With r2SCAN+rVV10, we obtain for monoclinic Rb3Pr2SmSe6 (C2/m) an energy separation between the two highest valence bands of 0.00 eV.

With r2SCAN meta-GGA, we obtain for rhombohedral LiCa2AtO6 (R-3) an energy separation between the two highest valence bands of 0.05 eV.

With r2SCAN meta-GGA, we obtain for orthorhombic SrCu2S2 (Pnma) an energy separation between the two highest valence bands of 0.14 eV.

Calculations on monoclinic CsLaSnSe3 (P21/m) with r2SCAN+rVV10 yield an energy separation between the two highest valence bands of 0.61 eV.

Calculations on monoclinic Rb3SmBi2Te6 (C2/m) with r2SCAN+rVV10 yield an energy separation between the two highest valence bands of 0.03 eV.

With r2SCAN+rVV10, we obtain for tetragonal Li3CuAt4 (I-42m) an energy separation between the two highest valence bands of 0.00 eV.

With r2SCAN meta-GGA, we obtain for tetragonal BaTeO4 (I41/a) an energy separation between the two highest valence bands of 0.00 eV.

With r2SCAN+rVV10, we obtain for monoclinic AlSCl7 (Pc) an energy separation between the two highest valence bands of 0.00 eV.

With r2SCAN meta-GGA, we obtain for orthorhombic NaLiZnF4 (Cmcm) an energy separation between the two highest valence bands of 0.00 eV.

Calculations on tetragonal ordered GaSb0.5As0.5 (I-42d) with r2SCAN+rVV10 yield an energy separation between the two highest valence bands of 0.00 eV.

With r2SCAN meta-GGA, we obtain for monoclinic PrNb3O9 (P21/c) an energy separation between the two highest valence bands of 0.00 eV.

Calculations on Be2PH (Pm) with r2SCAN meta-GGA yield an energy separation between the two highest valence bands of 0.03 eV.

With r2SCAN meta-GGA, we obtain for CoSbS (Pbca) an energy separation between the two highest valence bands of 0.00 eV.

Calculations on trigonal LiBaCoH6 (P312) with r2SCAN meta-GGA yield an energy separation between the two highest valence bands of 0.00 eV.

Calculations on trigonal Na3H2Cl (P-3m1) with r2SCAN meta-GGA yield an energy separation between the two highest valence bands of 0.00 eV.

Calculations on PdO2 (P63mc) with r2SCAN+rVV10 yield an energy separation between the two highest valence bands of 0.00 eV.